Calculated properties

Q: What does r²SCAN+SOC give for trigonal BaLuP<sub>2</sub>O<sub>8</sub> (P-3m1) (8 GPa)?
A: The cell volume per atom is 14.2 Å3/atom.

Task: estimate the r²SCAN result for cubic calcium indium oxide Ca<sub>6</sub>In<sub>2</sub>O (Fm-3m).
Answer: cell volume per atom 27.4 Å3/atom